Formula, Case, Method, Remark, Result
the reaction HCOOH* → HCOO* + H* on Ru(0001), -, harmonic transition-state theory on RPBE//rev-vdW-DF2, -, "log10 of the forward rate constant in s⁻¹ at 200 °C 10.9; log10 of the forward rate constant in s⁻¹ at 300 °C 11.4; log10 of the forward rate constant in s⁻¹ at 400 °C 11.7; lg(k_rev/s⁻¹) at 300 °C, site-normalised, unit coverages 3.8; log10 of the reaction probability per incident gas molecule at 300 °C -3.8"
MoOI₂* → MoOI* + I* on Mo(110) already carrying 10.7 × 10¹⁴ O adatoms/cm², 1.12 nm² cell, harmonic transition-state theory on rev-vdW-DF2, "this method missed its lab check on clean surfaces' barriers; the layer rearranges into a higher form than its reference, and a lower one may exist; an adsorbed state may be short-lived; the layer has a lower arrangement that the search missed; the barrier may be too high, as the path starts above the reactants' lowest state; no saddle, and the path may rise further", log10 of the forward rate constant in s⁻¹ at 200 °C -8.3; log10 of the forward rate constant in s⁻¹ at 300 °C -4.7; log10 of the forward rate constant in s⁻¹ at 400 °C -2.2